Compound, Theory, Remark, Forward activation barrier from the adsorbed reactant [eV], "Transition-state level on the energy profile, with the gas-phase reactant as zero [eV]"
bond scission of adsorbed BBr3 that gives BBr2* and Br* on tungsten (110), r²SCAN+rVV10//rev-vdW-DF2, the same calculation in rev-vdW-DF2 missed its lab check; the saddle is mainly another motion than the bond's breaking, 0.09, -0.87
the reaction CH2NH* → CH2* + NH* on Si-terminated TiSi(210) (axes b < c < a), optB88-vdW//rev-vdW-DF2, the same calculation in rev-vdW-DF2 missed its lab check, 0.94, -0.67